First-principles data

r²SCAN with HSE06 band edges predicts that Pm on Ga's site in Ga7AlO12 (P-1) (site 2i at 0.28 0.04 0.04, in the growth that favours it most) has a formation energy with Fermi level at valence band top (charge +1) of 1.21 eV and a formation energy with Fermi level at valence band top (charge 0) of 2.04 eV. DFT (r2SCAN) gives the (1 0 -1) surface of Ca2Nb2O7 (calcium pyroniobate) (P21) (outermost layer O, subsurface O and Ca) an outer atoms move out from slab middle (O) of -0.07 Å. DFT (r2SCAN) predicts that the half-Heusler MgCuSb (1 1 0) surface (outermost layer MgCuSb, subsurface MgCuSb) has a surface energy of 0.83 J/m2. hybrid DFT (HSE06) gives MnTc2O8 (C2/m) a calculated layer band gap of 2.61 eV.